{"formula": "amorphous SiO2 surface with an OH density of 4.1 nm⁻²", "case": "reaction O-H* + SiMe3(NMe2) → O-SiMe3* + HNMe2 (first ligand exchange), lateral cell area of 1.45 nm²", "xc": "r²SCAN+rVV10", "remark": "one patch of a glass that a learned potential made", "ΔE_ZPE of adsorption, prior to reaction [eV]": 0.01, "ZPE(separated products) − ZPE(separated reactants) [eV]": 0.04}
{"formula": "(0001) face of β-Si3N4 bearing 6.0 NH2 and 6.0 NH per 100 Å²", "case": "reaction N-SiH2(NEt2)* + N → N-SiH(NEt2)* + NH (hydrogen abstraction by a radical; following N-H* + SiH2(NEt2)2 → N-SiH2(NEt2)* + HNEt2; the grafted Si is bonded to one NH of the surface), lateral cell size 1.50 nm²", "xc": "r²SCAN+rVV10", "remark": "no other adsorption site was searched", "ΔE_ZPE for reactant adsorption before reaction [eV]": 0.01}
{"formula": "Si(100)-(2×1), with one Br on each dimer atom", "case": "etch step Br2(g) → Br (near the surface, with no covalent bond to it) + Br (on its neighbour Si), with none of the surface's bonds parted, where Br isn't free, but shares its unpaired electron with Br, 2.9 Å away (the first reaction of Br2 near the Si-Si back bond of (*Si)2(*SiBr)SiBr), 1.18 nm² cell", "xc": "r²SCAN+rVV10", "zero-point vibrational energy correction to the adsorption energy before reaction [eV]": 0.01}
{"formula": "otherwise H-covered 4H-SiC(11-20)", "case": "reaction SiH2Cl2(g) → SiH2Cl* + Cl* (dissociative adsorption; SiH2Cl goes to the C atom and Cl to the Si atom) at two bonded surface atoms (bare Si and bare C), 1.07 nm² cell", "xc": "r²SCAN+rVV10", "ΔE_ZPE of adsorption, prior to reaction [eV]": 0.02, "change in zero-point energy from the separated reactants to the product [eV]": 0.09}